According to HSEsol, a two-dimensional crystal of MgPSe₃ in R3̄ (3-layer stack) has an ionization energy of 6.62 eV.
According to r²SCAN+rVV10, the (100) surface of SrV3O8 in C2/m (12.9 Å film) has an ionization energy of 5.27 eV.
At the HSE06 hybrid DFT level, a (101̄0)-oriented surface of MgPb₃S₂Se₂ in R3̄m (slab thickness = 4.7 Å) shows an ionization energy of 5.24 eV.
At the DFT (PBEsol) level, a (101̄0)-oriented surface of PbCdSe₂ in P6₃mc (slab thickness = 11.0 Å) shows an ionization energy of 5.28 eV.
According to HSE06 hybrid DFT, the (101) surface of LaZnPO in P4/nmm (10.9 Å film) has an ionization energy of 3.11 eV.
At the DFT-LDA level, a (010)-oriented surface of Mg₃HfTi₂N₆ in C2/m (slab thickness = 13.8 Å) shows an ionization energy of 4.75 eV.
According to WC, the (100) surface of RbCaCl3 in P4/mbm (7.4 Å film) has an ionization energy of 6.70 eV.
At the LAK level, a two-dimensional crystal of lead monoxide in Pnma (number of layers: 1) shows an ionization energy of 4.84 eV.
At the HISS level, a (110)-oriented surface of BaMgH₄ in Cmcm (slab thickness = 3.9 Å) shows an ionization energy of 5.61 eV.
At the HSE12s level, a (101̄0)-oriented surface of Cd₃S₂Se in P6₃mc (slab thickness = 7.3 Å) shows an ionization energy of 6.38 eV.
According to SCAN, a (010)-oriented surface of BaCaCdPAs in Cmc2₁ (slab thickness = 8.6 Å) has an ionization energy of 2.38 eV.
At the r2SCAN meta-GGA level, a (010)-oriented surface of Mg₂Cd₃Se₂Te₃ in Cm (slab thickness = 4.5 Å) shows an ionization energy of 6.01 eV.